- RuPt (Pmmn): MACE-MPA-0 (machine-learned potential) V/N 14.7 Å^3/atom
- Mo<sub>4</sub>SnS<sub>3</sub>Se<sub>7</sub> (#156): r2SCAN+rVV10 density of states within about 0.4 eV of the Fermi energy 0.506 states/eV per atom
- BaSr2NiSi2O8 (P-3m1): r2SCAN+rVV10 V/N 12.9 Å^3/atom
- ordered Sc<sub>0.5</sub>In<sub>0.5</sub>N (#12), +2.4% uniaxial strain along [001]: LAK calculated min. direct gap 2.187 eV
- ordered CuGaTe<sub>0.5</sub>Se<sub>1.5</sub> (#5): r2SCAN mass density 5.656 g cm⁻³, average nearest-neighbor distance 2.439 Å, a 12.65 Å, b-axis lattice constant 5.710 Å, unit-cell parameter c 5.727 Å, β (conventional cell) 116.4 deg
- Sn<sub>2</sub>CdBaTe<sub>4</sub> (#10): PBEsol V/N 33.0 Å^3/atom
- OsLaGe<sub>3</sub> (#107): HSE06 (remark: doubtful: it includes the strain energy of another functional's geometry) E<sub>f</sub> -0.59 eV/atom
- Cu<sub>2</sub>TeCl<sub>6</sub> (#148): PET-MAD-S 1.6+D3(BJ) (machine-learned potential) (remark: without LO-TO splitting) highest phonon wavenumber at q = 0 (without LO–TO splitting) 275 cm^-1
- Zn<sub>5</sub>Sr (#216): PET-OMAD-S (machine-learned potential) E<sub>f</sub> -0.05 eV/atom
- 2H-AlCuO<sub>2</sub> (#194), -3.6% biaxial strain in the (11-20) plane, other dimensions held: r2SCAN average nearest-neighbor distance 1.805 Å, shortest O–neighbor distance in the first coordination shell 1.793 Å, maximum first-shell bond length around oxygen 1.872 Å
- K<sub>3</sub>Rb<sub>3</sub>OS<sub>2</sub> (#42): BEEF-vdW E<sub>f</sub> -1.01 eV/atom
- ordered Ga<sub>2</sub>Se<sub>0.5</sub>S<sub>2.5</sub> (#8): rVV10 bulk modulus K 41 GPa
- NiHf<sub>2</sub>La (#123): PBEsol+DMFT maximum long-time d-shell magnetic moment in the paramagnetic phase 0.119 μB, largest unscreened (instantaneous) d-shell local moment 1.055 μB, m*/m<sub>band</sub> 1.088
- In2Te (C2/m), -4.5% biaxial strain in the (001) plane: HSE06 (remark: doubtful) E<sub>strain</sub> 18.07 meV atom⁻¹, mean in-plane stress σ<sub>∥</sub> (positive = tensile) -0.133 GPa
- In<sub>4</sub>Ba<sub>3</sub>O<sub>9</sub> (#148): AM05 (remark: doubtful: it includes the strain energy of another functional's geometry) E<sub>f</sub> -2.05 eV/atom
- InTi<sub>2</sub>Hf<sub>3</sub> (#65): PBEsol (remark: without LO-TO splitting) highest phonon wavenumber at q = 0 (without LO–TO splitting) 220 cm^-1
- Cu<sub>2</sub>PtIr (#99): PBEsol minimum optical phonon frequency ω<sub>min</sub> at the Γ point (imaginary modes negative) 108.5 cm^-1, phonon-limited in-plane resistivity ρ<sub>ab</sub> at room temperature 13.28 μΩ·cm, c-axis resistivity due to electron-phonon scattering at room temperature 19.00 μΩ·cm, λ<sub>e</sub>-ph 0.356, conduction-electron mean free path at room temperature 6.453 nm
- La2NbVO8 (I-4m2): PET-OMat-S (machine-learned potential) mean phonon thermal conductivity κ<sub>ph</sub> at a temperature of 300 K 4.338 W m⁻¹ K⁻¹, phonon thermal conductivity perpendicular to the c-axis at room temperature 3.642 W m⁻¹ K⁻¹, κ<sub>L</sub> along the c axis at room temperature 5.730 W m⁻¹ K⁻¹, average lattice thermal conductivity of the isotopically pure crystal at room temperature 4.342 W m⁻¹ K⁻¹
- AlWNb<sub>2</sub> (#123): r2SCAN V/N 16.9 Å^3/atom
- Ga<sub>4</sub>NP<sub>2</sub>As (#38): PBEsol E<sub>f</sub> -0.23 eV/atom
- Bi<sub>2</sub>SrO<sub>6</sub> (#162), at 9 GPa: PBEsol calculated min. direct gap 1.715 eV
- Mg3Co2Cu (Cmmm): PBEsol density of states within about 0.2 eV of the Fermi energy 0.690 states/eV per atom, Hill shear modulus 55.02 GPa, Young's modulus E in the Hill approximation 138.7 GPa, VRH Poisson's ratio 0.261, longitudinal sound speed in the polycrystalline material 5.764 km s⁻¹, S-wave velocity of the polycrystalline material 3.280 km s⁻¹
- Pb<sub>8</sub>Si<sub>7</sub>C (#160): PET-OMAD-S (machine-learned potential) (remark: without LO-TO splitting) highest phonon wavenumber at q = 0 (without LO–TO splitting) 456 cm^-1
- GaCo<sub>2</sub>Hf (#225), -1% uniaxial strain along [111]: AM05 V/N 13.0 Å^3/atom
- ZrIrCoAl (F-43m): PBEsol V/N 14.7 Å^3/atom
- PbSnGeSi (#24): LDA (remark: doubtful: it includes the strain energy of another functional's geometry) E<sub>f</sub> 0.19 eV/atom
- MoPt<sub>3</sub>Se<sub>2</sub>Te<sub>6</sub> (#156): rVV10 (remark: without LO-TO splitting) highest phonon wavenumber at q = 0 (without LO–TO splitting) 247 cm^-1
- Mg<sub>2</sub>BaO<sub>3</sub> (#71): r2SCAN E<sub>f</sub> -2.92 eV/atom
- Cu<sub>2</sub>Ni (#164), +1.5% uniaxial strain along [11-20]: PBEsol minimum optical phonon frequency ω<sub>min</sub> at the Γ point (imaginary modes negative) 108.2 cm^-1
- wolframite-type NbScO<sub>4</sub> (#13), +3% biaxial strain in the (001) plane: r2SCAN+D3(BJ) static dielectric constant κ 25.3
- TiNb3Al4 (Pm): PET-OMAD-S (machine-learned potential) Hill shear modulus 62.04 GPa, Young's modulus E in the Hill approximation 160.9 GPa, frequency of the highest optical mode at Γ in the computed cell 348.0 cm^-1, mixing energy relative to TiAl and NbAl in the Pnma structure -8.347 meV atom⁻¹, VRH Poisson's ratio 0.297, longitudinal sound speed in the polycrystalline material 6.237 km s⁻¹
- Ir<sub>2</sub>CaSiGe (#107), +2% biaxial strain in the (100) plane, other dimensions held: r2SCAN (remark: without LO-TO splitting) highest phonon wavenumber at q = 0 (without LO–TO splitting) 377 cm^-1